We ran r²SCAN+rVV10 on adsorbed Pd cluster of size n = 5 on Ta(110) (lowest-energy structure lying parallel to the surface) and found that its smallest Pd-Pd separation within the cluster is 2.83 Å, its closest contact with a surface Ta atom is 2.57 Å, its Bader net charge on the supported cluster (positive = electron-deficient) is -3.54 e, its net Hirshfeld spin moment of the cluster is 0.0 Bohr magnetons and its E_adh, frozen free-cluster reference (positive = bound) is 23.44 eV. When Pd5 cluster adsorbed on clean alpha-Al2O3(0001) (lowest-energy non-flat-lying structure) is calculated with r²SCAN+rVV10, the smallest Pd-Pd separation within the cluster is 2.55 Å, the closest contact with a surface O atom is 2.17 Å, the Bader net charge on the supported cluster (positive = electron-deficient) is -0.29 e, the net Hirshfeld spin moment of the cluster is 1.9 Bohr magnetons and the E_adh, frozen free-cluster reference (positive = bound) is 4.34 eV. When a cluster of 4 Pd atoms on Si(111) with each top Si atom bonded to one CH3 (lowest-energy structure lying parallel to the surface) is calculated with r²SCAN+rVV10 (remark: the flat form isn't level), the smallest Pd-Pd separation within the cluster is 2.58 Å, the closest contact with a surface H atom is 1.89 Å, the Bader net charge on the supported cluster (positive = electron-deficient) is 0.00 e, the net Hirshfeld spin moment of the cluster is 0.0 Bohr magnetons and the E_adh, frozen free-cluster reference (positive = bound) is 0.98 eV. We ran DFT-PBEsol on Pd_4 on clean tetragonal W2N(001) (β-Mo2N structure) (lowest-energy non-flat-lying structure) (remark: the surface is metastable, as it has a lower form) and found that its smallest Pd-Pd separation within the cluster is 2.58 Å, its closest contact with a surface N atom is 2.14 Å, its Bader net charge on the supported cluster (positive = electron-deficient) is -0.96 e, its net Hirshfeld spin moment of the cluster is 0.0 Bohr magnetons and its E_adh, frozen free-cluster reference (positive = bound) is 8.95 eV.